First-principles data

tetragonal CuNaSe (100) surface in P4/nmm, 10.1 Å thick; PBE+D4; ionization potential 3.52 eV
trigonal ZnHgSSe (11-20) surface in P3m1, 4.1 Å thick; optB88-vdW; ionization potential 6.17 eV
trigonal AlIn2P2As (11-20) surface in P3m1, 6.2 Å thick; RPBE; ionization potential 5.11 eV
monoclinic Pt3S2Se4 in C2/m, ultrathin sheet, 1 layer thick; LDA; ionization potential 6.06 eV
monoclinic Sb6Se2Te7 in C2/m, ultrathin sheet, 1 layer thick; HSE06; ionization potential 5.36 eV
rhombohedral GeBiSbTe4 in R3m, ultrathin sheet, 1 layer thick; rVV10 (remark: doubtful); ionization potential 4.70 eV
K2PtS2 in Immm, (010) surface, 6.9 Å film; GGA-PBE; ionization potential 3.85 eV
orthorhombic ZrGeO4 (010) surface in Cmmm, 6.7 Å thick; GGA-PBEsol; ionization potential 7.52 eV
SnSSe in C2/m, sheet, 2 layers; HSE06; ionization potential 6.69 eV
rutile GeO2 in P42/mnm, (101) surface, 4.8 Å film; GGA-PBE; ionization potential 8.94 eV
monoclinic MoWSeTe3 in Pm, ultrathin sheet, number of layers: 2; rev-vdW-DF2 (remark: doubtful); ionization potential 5.22 eV
cubic SrF2 (111) surface in Fm-3m, 13.5 Å thick; rev-vdW-DF2; ionization potential 7.85 eV [experimental value: SrF2 (Fm-3m): ionisation energy 10.96 eV (printed as work function, Fermi energy plus half the gap)]